Computed values

Mn3Al intermetallic [P2_1, #4] | r²SCAN | density 5.63 g/cm³ | cohesive energy 3.46 eV/atom | states at Fermi level 0.53 per eV per atom
lead tetrafluoride [I4_1/amd, #141] | r²SCAN | density 7.11 g/cm³ | energy above competing phases -210 meV/atom | cohesive energy 3.33 eV/atom [measured: PbF4 (I4/mmm): cohesive energy 3.02 eV per atom (heats of formation); PbF4 (tetragonal, I4/mmm): density 6.7 g/cm³ (298 K)]
ruthenium hafnium silicide (Ru2HfSi) [Fm-3m, #225] | PBE | density 11.46 g/cm³ | energy above competing phases -50 meV/atom | cohesive energy 6.87 eV/atom
Cs4FeO2I2 [Immm, #71] | r2SCAN+rVV10 | density 4.02 g/cm³ | energy above competing phases 121 meV/atom | cohesive energy 3.37 eV/atom